| Formula | Symmetry | Method | Magnetic moment per atom [μB/atom] |
|---|---|---|---|
| scheelite-type potassium tetraoxotechnetate(VII) | - | r2SCAN+rVV10 | 0.00 |
| CeFeB4 | Cmmm | r2SCAN | 0.00 |